Calculated properties

According to r²SCAN with HSE06 band edges, a Sn-for-Bi substitution in monoclinic bismuth oxide (Wyck. 4e, frac. coords [0.02, 0.18, 0.36]) has a transition level above valence band (+1/-1) of 1.99 eV and a transition level below conduction band (+1/-1) of 1.38 eV. At the DFT-HSE06 level, an As-on-B antisite defect next to an As-on-B antisite defect in c-boron arsenide shows a transition level above valence band (+3/+2) of 0.37 eV, a transition level below conduction band (+3/+2) of 1.46 eV, a transition level above valence band (+2/+1) of 0.72 eV, a transition level below conduction band (+2/+1) of 1.11 eV, a transition level above valence band (+1/0) of 1.00 eV and a transition level below conduction band (+1/0) of 0.83 eV.